trigonal Ga5AlN3As3 [P31m], (10-10)-oriented surface, d_slab = 16.0 Å by GAM -> E_vac − E_F 4.10 eV
tetragonal Rb2KMnF6 [I4/m] by r2SCAN+rVV10 -> computed energy gap between occupied and unoccupied states 1.300 eV
Sr3Zn2Sn4, (110) thin film, ~9 Å thick, indexed on the ordered crystal's axes, outermost Sn replaced by Si by r²SCAN -> E_vac − E_F 3.02 eV
AgAuSn2 [Pnnm] by SCAN -> electronic DOS in a window of about ±0.4 eV centered on the Fermi energy 0.332 states/eV per atom
trigonal PtCu2Al2 [P3m1] by PBEsol -> lowest Γ-point phonon frequency excluding acoustic modes (imaginary reported as negative) 103.5 cm^-1
hexagonal Ti4AuC2As [P-6m2] by r2SCAN+SOC -> electronic DOS in a window of about ±0.4 eV centered on the Fermi energy 0.602 states/eV per atom
Cs2TcBr6, (110) thin film, ~11 Å thick, indexed on the ordered crystal's axes, outermost Br replaced by I by HSE03 (remark: doubtful: the cells may be in different spin or electronic states, so their differences needn't come from the stated change) -> electronic DOS in a window of about ±0.2 eV centered on the Fermi energy 0.469 states/eV per atom
Ga2Al6As5Sb3 [Cm], neutral As-on-Ga antisite (next to 2 As and 2 Sb), 32-atom cell by LDA -> computed energy gap between occupied and unoccupied states 0.000 eV
trigonal HfTaNb [P3m1], (11-20)-oriented surface, d_slab = 7.0 Å by r2SCAN+SOC -> E_vac − E_F 4.66 eV
Mg4Ir2GeSi [P-6m2], (11-20) surface, 8.4 Å film by PBEsol -> E_vac − E_F 4.20 eV
Y3Si [Pnma], (010) surface, 13.6 Å film by HSE12s -> computed band-gap energy 0.00 eV
orthorhombic Y2CuTe [Cmcm] by r²SCAN -> heat of formation -0.89 eV per atom
monoclinic ordered Hf0.5Zr0.5S0.5Se1.5 [Cm], nanosheet, thickness of 3 layers by HSE06@PBE -> ionization energy 6.13 eV
Ba4PtPd2 [I-42d], neutral Pt vacancy, 28-atom cell by PBEsol -> electronic DOS in a window of about ±0.4 eV centered on the Fermi energy 0.556 states/eV per atom
monoclinic Zr10FeSb5 [C2] by PBEsol -> electronic DOS in a window of about ±0.4 eV centered on the Fermi energy 0.854 states/eV per atom, spin polarisation of the electronic states near the Fermi level 0.26 %, largest on-site spin moment 1.639 μB
Sc6Co3As2P [C2] by vdW-DF3-opt2 -> volume per atom 16.8 A^3/atom